When interstitial H in amorphous In-Nb oxide (In:Nb = 5:1) is calculated with DD-PBE0 (remark: a learned potential made the glass; not checked against measurements; some of its traps are shallow in r2SCAN, and may ionise in a larger cell), the inter-site SD of the energy change on going from the hydride to a hydroxyl beside two trapped electrons at net charge -1 is 0.36 eV.